Calculated properties

compound; symmetry; theory; result; measured
tetragonal (PCl4)(TeCl5); P4/n; r2SCAN+D4 with independent particles and HSE06's gap; spread of the absorption onset energy E_onset between polarisations 0.57 eV; -
antiperovskite Sc3AlC; Pm-3m; r2SCAN+rVV10; average volume per atom 18.1 A^3/atom; -
MgHg2; Fddd; DFT-r2SCAN; "ρ_calc 10.76 g/cm³; cohesive energy E_c 1.01 eV/atom; DOS(E_F) 0.299 per eV per atom"; -
TlI-type silver monochloride; Cmcm; DFT-r2SCAN; "clamped-ion dielectric permittivity ε(∞) 4.86; min. optical phonon freq. (Γ point) 26 cm^-1; highest phonon frequency at Γ with the non-analytical term correction 197 cm^-1; mean wavenumber of the polar vibrational modes 48 cm^-1"; AgCl (phase not stated): electronic permittivity = 3.97 (at 5 K or lower)
tetragonal intermetallic CaPd2Al2; I4/mmm; DFT-r2SCAN; enthalpy of formation -0.78 eV/atom; -
monoclinic palladium iridium telluride (Pd2IrTe4); P2/m; r2SCAN+rVV10; "ρ_calc 9.44 g/cm³; formation energy with respect to competing phases 60 meV atom⁻¹; cohesive energy E_c 4.09 eV/atom; DOS(E_F) 0.46 per eV per atom"; -
HgCdGeTe4; I-4; r2SCAN+rVV10; "min. optical phonon freq. (Γ point) 37 cm^-1; highest phonon frequency at Γ with the non-analytical term correction 240 cm^-1"; -
SbOCl; P21/c; DFT-r2SCAN; theoretical Kane energy E_P of the lowest direct interband transition 0.03 eV; -
trigonal YMgCBr; P-3m1; HSE06+D3; "theoretical E_g^dir 2.83 eV; ρ_calc 4.50 g/cm³; formation energy with respect to competing phases 32 meV atom⁻¹"; -
cubic intermetallic TaNb6Bi; Pm-3; isotropic Eliashberg theory in PBEsol; T_c (isotropic Migdal–Eliashberg) 0.1 K; -
tetragonal Na2Ba2OTe2; I4/mmm; DFT-r2SCAN; theoretical Kane energy E_P of the lowest direct interband transition 0.00 eV; -
HgI2-type zinc(II) chloride; -; r2SCAN+D4; "ρ_calc 3.14 g/cm³; formation energy with respect to competing phases -748 meV atom⁻¹"; density = 3.09 g/cm³ (β, calculated from lattice parameters)